First-principles data

Al$_2$GaN$_3$ (P6$_3$mc), neutral nitrogen monovacancy (next to 1 Al and 3 Ga), 48 atoms per supercell, pure elements as reference; LDA (remark: doubtful: it includes the strain energy of another functional's geometry); formation enthalpy 4.5 eV
ScSi$_2$NbTe$_8$ (Cm), neutral silicon monovacancy (next to 1 Nb and 3 Te), 36 atoms per supercell, pure elements as reference; RPBE (remark: doubtful: it includes the strain energy of another functional's geometry); formation enthalpy 1.0 eV
In2GaAlN4 (I-42m), neutral N vacancy, 32-atom cell, from the pure elements; PET-OMat-S+D3(BJ) (machine-learned potential); formation enthalpy 2.2 eV
Mo$_2$WNbS$_8$ (Pmm2), neutral lithium interstitial, 24 atoms per supercell, pure elements as reference; MACE-MPA-0 (machine-learned potential) (remark: doubtful: it includes the strain energy of another functional's geometry); formation enthalpy -1.9 eV
MoWS$_3$Te (Imm2), neutral molybdenum monovacancy (site 1 of 2), 24 atoms per supercell, pure elements as reference; PBE+D3(BJ); formation enthalpy 6.6 eV
NbHf$_3$S$_8$ (P2/m), neutral niobium-on-hafnium antisite (site 1 of 3), 24 atoms per supercell, pure elements as reference; r2SCAN+rVV10 (remark: doubtful: it includes the strain energy of another functional's geometry); formation enthalpy 2.1 eV
gallium phosphide (GaP), neutral phosphorus-on-gallium antisite, supercell of 32 atoms, under phosphorus-rich conditions; PBEsol+D3(BJ); formation enthalpy 2.0 eV
HfCa$_6$O$_8$ (Fm$\bar{3}$m), neutral calcium monovacancy, 30 atoms per supercell, pure elements as reference; PBEsol; formation enthalpy 8.8 eV
GaInPAs (P3m1), neutral arsenic monovacancy (site 3 of 3), 36 atoms per supercell, pure elements as reference; PBE; formation enthalpy 1.8 eV
ordered Mg$_{0.25}$Zn$_{0.75}$O (P3m1), neutral zinc monovacancy (site 4 of 6), 48 atoms per supercell, pure elements as reference; SevenNet-l3i5 (machine-learned potential); formation enthalpy 5.0 eV
ordered Si$_{0.375}$Ge$_{0.625}$ (P$\bar{4}$3m), neutral interstitial germanium, supercell of 32 atoms, under silicon-rich conditions; r2SCAN; formation enthalpy 4.6 eV
C54 TiSi2 (Fddd), neutral Ti vacancy, 36-atom cell, Si-rich; LDA (remark: doubtful: it includes the strain energy of another functional's geometry); formation enthalpy 2.2 eV
Hf$_3$SrBa$_2$O$_9$ (P2/m), neutral oxygen monovacancy (site 3 of 4), 30 atoms per supercell, pure elements as reference; PBEsol; formation enthalpy 6.8 eV
tin telluride (SnTe) (R$\bar{3}$m), neutral tin monovacancy, +0.75% biaxial (0001) strain, 32-atom supercell, Te-rich conditions; r2SCAN (remark: doubtful: it includes the strain energy of another functional's geometry); formation enthalpy 0.0 eV
ruthenium diboride (RuB$_2$) (Pmmn), neutral boron monovacancy, supercell of 24 atoms, under boron-rich conditions; PET-MAD-S 1.6 (machine-learned potential); formation enthalpy 1.6 eV
Zn$_2$CdTe$_3$ (Cm), neutral cadmium monovacancy (site 2 of 2), 36 atoms per supercell, pure elements as reference; PBE; formation enthalpy 2.2 eV
scandium nitride (ScN) (I4/mmm), neutral hydrogen interstitial, +1.6% biaxial (001) strain, 32-atom supercell, N-rich conditions; WC (remark: doubtful: it includes the strain energy of another functional's geometry); formation enthalpy 0.7 eV
Al$_3$Ga$_4$Sb$_7$ (Cm), neutral antimony monovacancy (site 4 of 7), 42 atoms per supercell, pure elements as reference; LDA (remark: doubtful); formation enthalpy 3.1 eV
tantalum diselenide (TaSe$_2$), neutral tantalum monovacancy in a sheet, supercell of 36 atoms, under selenium-rich conditions; PBE (remark: doubtful); formation enthalpy 0.4 eV
Bi$_2$Te$_2$Se (R$\bar{3}$m), neutral selenium-on-bismuth antisite, 35 atoms per supercell, pure elements as reference; LDA (remark: doubtful: it includes the strain energy of another functional's geometry); formation enthalpy 1.7 eV
zinc selenide (ZnSe), neutral selenium monovacancy, supercell of 32 atoms, under zinc-rich conditions; PBE+D3(BJ) (remark: doubtful: it includes the strain energy of another functional's geometry); formation enthalpy 2.6 eV
ordered Ge$_{0.5}$Si$_{4.5}$C$_2$ (Cm), neutral carbon-on-silicon antisite (site 9 of 9), 42 atoms per supercell, pure elements as reference; r2SCAN; formation enthalpy 0.8 eV
Sn$_2$Ni$_2$CuAg$_3$ (Amm2), neutral silver monovacancy (next to 4 Ag, 4 Ni and 4 Sn), 32 atoms per supercell, pure elements as reference; PBEsol; formation enthalpy 0.3 eV
MnCaSi (P4/nmm), neutral calcium monovacancy, 24 atoms per supercell, pure elements as reference; vdW-DF2 (remark: doubtful: it includes the strain energy of another functional's geometry); formation enthalpy 1.8 eV
ordered K$_{0.2}$Na$_{0.8}$Cl (C2/m), neutral oxygen interstitial, 30 atoms per supercell, pure elements as reference; r2SCAN; formation enthalpy 1.3 eV
4H-silicon carbide, neutral carbon monovacancy (site 1 of 2), supercell of 32 atoms, under carbon-rich conditions; PET-MAD-S 1.6 (machine-learned potential); formation enthalpy 4.5 eV
Rh$_2$Y (Fd$\bar{3}$m), neutral hydrogen interstitial, supercell of 24 atoms, under yttrium-rich conditions; SevenNet-l3i5 (machine-learned potential); formation enthalpy -0.1 eV
Al$_2$GaAs$_3$ (P3m1), neutral arsenic-on-aluminum antisite (site 2 of 2), 24 atoms per supercell, pure elements as reference; PBEsol+D3 (remark: doubtful: it includes the strain energy of another functional's geometry); formation enthalpy 2.2 eV
GaAl5P6 (Pm), neutral P vacancy (site 6 of 6), 24-atom cell, from the pure elements; PET-MAD-S 1.6 (machine-learned potential); formation enthalpy 4.3 eV
MoTa (R$\bar{3}$m), neutral molybdenum monovacancy (next to 6 Mo and 2 Ta), supercell of 32 atoms, under tantalum-rich conditions; PBEsol; formation enthalpy 4.1 eV
Al4P3As (R3m), neutral Al-on-P antisite (site 2 of 3), 32-atom cell, from the pure elements; SevenNet-l3i5 (machine-learned potential); formation enthalpy 3.3 eV
NbTaLi$_2$O$_6$ (R3), neutral lithium-on-niobium antisite, 40 atoms per supercell, pure elements as reference; vdW-DF-C09 (remark: doubtful: it includes the strain energy of another functional's geometry); formation enthalpy 12.7 eV